Computed values

According to r2SCAN, the (211) surface of NbV2 (space group Fd-3m) has a γ_surf of 2.81 J m-2.
According to r2SCAN, the (0001) facet of Pb3Li8 (space group R-3m, No. 166) has a γ_surf of 0.49 J m-2.
According to r2SCAN, the (11-3) facet of Ni13Co2 (space group P-1, No. 2) has a γ_surf of 2.17 J m-2.
According to r2SCAN, the (100) facet of Pt4Rh5 (space group I4/mmm, No. 139) has a γ_surf of 2.35 J m-2.
At the PBEsol level, the (10-1) facet of NiHf3Ge3 (space group C2/m, No. 12) (NSP calculation) shows a γ_surf of 1.98 J m-2.
According to r2SCAN+rVV10, the (130) facet of Ga5As3Te3 (space group Cm, No. 8) has a γ_surf of 0.73 J m-2.
At the r2SCAN+D4 level, the (110) facet of HgAgBr3 (space group Cmc21, No. 36) shows a γ_surf of 0.19 J m-2.
According to r2SCAN, the (41-50) surface of La3Pd4 (space group R-3) has a γ_surf of 1.01 J m-2.
At the r2SCAN level, the (120) facet of Ga8Cu7TlO16 (space group P1, No. 1) (remark: perhaps lowered by a distortion) shows a γ_surf of 0.70 J m-2.
At the r2SCAN+rVV10 level, the (10-11) facet of Mg2BaLi2Si2 (space group R-3m, No. 166) shows a γ_surf of 0.70 J m-2.
According to r2SCAN, the (001) facet of Cu4KSe3 (space group P4/mmm, No. 123) has a γ_surf of 0.33 J m-2.
At the r2SCAN+rVV10 level, the (0001) facet of HfTe (space group R-3m, No. 166) shows a γ_surf of 0.18 J m-2.
According to r2SCAN+rVV10, the (01-18) facet of ScSbTe3 (space group R3m, No. 160) has a γ_surf of 0.46 J m-2.
According to r2SCAN, the (30-32) surface of TbRhSn (space group P-62m) has a γ_surf of 1.24 J m-2.
According to r2SCAN, the (210) facet of PtScGe (space group Pnma, No. 62) has a γ_surf of 1.49 J m-2.
According to r2SCAN, the (31-1) facet of RuNiLaSrO6 (space group Cm, No. 8) has a γ_surf of 1.35 J m-2.
At the r2SCAN level, the (10-11) facet of Cd4KAs3 (space group R-3m, No. 166) shows a γ_surf of 0.43 J m-2.
According to RPBE, the (10-14) facet of BiSnCdSb (space group R3m, No. 160) has a γ_surf of 0.17 J m-2.
At the r2SCAN level, the (111) facet of GaNi5Fe2 (space group Fmmm, No. 69) shows a γ_surf of 2.30 J m-2.
At the r2SCAN level, the (101) facet of ZrCu4Te4 (space group I-42m, No. 121) shows a γ_surf of 0.43 J m-2.
At the r2SCAN+U level, the (01-12) facet of FeInB2O6 (space group R-3, No. 148) shows a γ_surf of 1.06 J m-2.
At the r2SCAN level, the (011) surface of TbAl4 (space group Imma) shows a γ_surf of 1.19 J m-2.
According to r2SCAN, the (021) facet of barium orthosilicate (space group Pnma, No. 62) has a γ_surf of 0.60 J m-2.
At the r2SCAN level, the (130) facet of Hf3Ge (space group P42/n, No. 86) shows a γ_surf of 1.99 J m-2.
At the r2SCAN level, the (100) facet of Sc16Mg7CuO32 (space group P-43m, No. 215) shows a γ_surf of 1.35 J m-2.
According to r2SCAN, the (310) facet of Ga2Ru3La5 (space group I213, No. 199) has a γ_surf of 1.05 J m-2.
At the r2SCAN+rVV10 level, the (111) facet of potassium metaantimonate (space group Fd-3m, No. 227) (remark: may be polar) shows a γ_surf of 1.45 J m-2.
At the PBEsol level, the (102) facet of Ni2LaP2 (space group I4/mmm, No. 139) (NSP calculation) shows a γ_surf of 1.16 J m-2.
According to r2SCAN+rVV10, the (131) facet of PrGeBi (space group Cmcm, No. 63) has a γ_surf of 0.88 J m-2.
At the r2SCAN level, the (01-18) facet of Sn2Hf5C3 (space group R-3m, No. 166) shows a γ_surf of 1.96 J m-2.
At the r2SCAN level, the (10-14) facet of MgLa2GeO6 (space group R-3, No. 148) shows a γ_surf of 1.22 J m-2.
At the r2SCAN+rVV10 level, the (110) facet of magnesium dodecaboride (space group Fm-3m, No. 225) (remark: perhaps lowered by a distortion) shows a γ_surf of 3.21 J m-2.